When monoclinic ordered Ni4Sn0.5Ge0.5 (space group C2/m) is calculated with HSE03, the calculated energy gap is 0.00 eV. When Cu3Au-type PtCu3 (under an applied pressure of 3 GPa) is calculated with rMS-RPBEl, the cell volume per atom is 12.3 Å³ per atom.